DFT results

When LaRhSi2 (space group Cmcm) is calculated with r2SCAN meta-GGA, the plasma frequency is 4.63 eV, the rms Fermi velocity is 5.84 ×10⁵ m/s, the resistivity times mean free path is 14.2 ×10⁻¹⁶ Ω m², the lowest plasma frequency is 2.66 eV, the highest plasma frequency is 5.70 eV and the resistivity times mean free path along best axis is 9.61 ×10⁻¹⁶ Ω m². We ran r²SCAN+U on Ni2NbBO6 (space group Pnma, No. 62) and found that its hole mass (along c) is 3.2 m_e, its hole mass (along a) is 3.6 m_e and its hole mass (along b) is 16 m_e. When Y5As4Te (space group C2/m, No. 12) is calculated with r²SCAN+rVV10, the formation energy is -1.82 eV/atom. We ran r²SCAN+U shifted to the HSE06 gap on CaWBO5 (space group C2/c, No. 15) and found that its onset of direct absorption at 10 per μm is 2.01 eV and its efficiency of an ideal solar cell 0.5 μm thick by direct absorption is 22.0 %. When Na2SrZrF8 (space group I-4) is calculated with r2SCAN meta-GGA, the mean Bader charge (Na) is 0.91 e, the mean Bader charge (Sr) is 1.73 e, the mean Bader charge (Zr) is 2.90 e and the mean Bader charge (F) is -0.81 e. When In4Se3S2 (space group C2/m, No. 12) is calculated with r²SCAN+rVV10 (remark: metallic, and in good metals electrons carry most of the heat), the bulk over shear modulus is 1.90, the longitudinal sound speed is 3.89 km/s, the transverse sound speed is 2.16 km/s, the mean sound speed is 2.41 km/s, the Debye temperature is 247 K and the minimum lattice thermal conductivity is 0.54 W/(m K). When LaRhCuZn (space group R3m) is calculated with r2SCAN meta-GGA, the electrons per atom (filled shells, La 5d) is 2.3, the band centre from the Fermi level (filled shells, La 5d) is -2.32 eV, the electrons per atom (filled shells, La 4f) is 0.2, the band centre from the Fermi level (filled shells, La 4f) is -1.93 eV, the electrons per atom (filled shells, Rh 4d) is 8.6 and the band centre from the Fermi level (filled shells, Rh 4d) is -2.24 eV. We ran HSE06 hybrid DFT on GaAlF4 (space group C2/m) and found that its calculated least direct gap is 4.77 eV and its calculated band gap with spin-orbit coupling is 4.48 eV. We ran r2SCAN meta-GGA on Li4CrNbTe2O12 (space group P1, No. 1) and found that its nearest neighbours (Te–O) is 1.89 Å, its nearest neighbours (Li–O) is 1.90 Å, its nearest neighbours (Nb–O) is 1.93 Å and its nearest neighbours (Cr–O) is 1.96 Å. We ran r²SCAN+U on YbV(AsO4)2 (space group C2/m) and found that its magnetic moment is 0.08 μB/atom. When K4H3Br (space group P-3m1, No. 164) is calculated with r²SCAN+rVV10 shifted to the HSE06 gap, the onset of direct absorption at 1 per μm is 4.60 eV, the calculated onset above band gap is 0.34 eV, the onset of direct absorption at 10 per μm is 4.89 eV, the direct absorption at 589 nm is 0.00 per μm and the efficiency of an ideal solar cell 0.5 μm thick by direct absorption is 0.0 %. We ran r²SCAN shifted to the HSE06 gap + SOC on Li3Bi2ScS6 (space group C2/m) and found that its refractive index at long wavelengths is 2.95, its electronic permittivity is 8.69, its refractive index at 589 nm is 3.49, its birefringence at long wavelengths is 0.270, its birefringence at 589 nm is 0.545 and its onset of direct absorption at 1 per μm is 2.26 eV. We ran r2SCAN meta-GGA on NbFeCoIn (space group F-43m, No. 216) and found that its largest spin moment within a sphere is 2.15 μB. When MgAlB14 (space group Imma, No. 74) is calculated with r2SCAN meta-GGA, the permittivity at 633 nm (ε1) is 6.4 and the permittivity at 633 nm (ε2) is 2.6. When Pb4GaSb3O13 (space group R3m, No. 160) is calculated with r2SCAN meta-GGA, the mean Bader basin volume (Pb) is 20.9 Å³, the mean Bader basin volume (Ga) is 7.3 Å³, the mean Bader basin volume (Sb) is 8.9 Å³ and the mean Bader basin volume (O) is 13.1 Å³. When K4Ag3O6 (space group C2/m, No. 12) is calculated with r²SCAN shifted to the HSE06 gap, the refractive index at long wavelengths is 2.45, the electronic permittivity is 6.02, the refractive index at 589 nm is 2.12, the birefringence at long wavelengths is 1.324, the birefringence at 589 nm is 0.467 and the onset of direct absorption at 1 per μm is 1.05 eV.